Simulation summary

crystal & case & functional & remark & oxygen-17 quadrupolar coupling C_Q [MHz] \\
\hline
InGaZnO$_{4}$ in the amorphous phase & O atom (bonded to 1 In and 3 Zn; to 1 In and 2 Zn without the defect; 2.89 Å from the defect) at interstitial H (charge -1; as a hydroxyl; nearest metals Zn at 2.2 Å, Zn at 2.4 Å, In at 2.8 Å, Ga at 2.9 Å and Zn at 3.1 Å) & LAK on r2SCAN geometries & such values missed their lab check; a learned potential made the glass; metals trap two of the electrons, and in HSE06 such forms are almost never as stable as charge +1; includes a lasting rearrangement of the glass; the sign means little, as η is near 1 & 2.22 \\